DFT-r2SCAN run on Zn2SnGeN4 (I-4), -1% uniaxial strain along [001] finished: wavenumber of the lowest-lying optical phonon at the Brillouin zone centre (negative if imaginary) = 156.2 cm⁻¹, orientation-averaged phonon thermal conductivity at room temperature = 43.95 W/mK, phonon thermal conductivity perpendicular to the c-axis at room temperature = 42.65 W/mK, c-axis lattice thermal conductivity at room temperature = 46.55 W/mK, mean κ_lat of the monoisotopic crystal at room temperature = 47.58 W/mK
DFT (LDA) run on corundum-type V2O3 (R-3c), -3.6% biaxial strain in the (10-10) plane, other dimensions held finished: magnetic moment per atom = 0.45 μB/atom
DFT (LDA) run on BiLa2Sb (#123) (remark: without LO-TO splitting) finished: top zone-centre optical mode = 135 cm⁻¹
DFT-PBEsol run on NiWB (#63) finished: polycrystalline P-wave velocity = 6.181 km/s, aggregate shear-wave velocity VS = 3.403 km/s, θD from the mean sound velocity = 518.7 K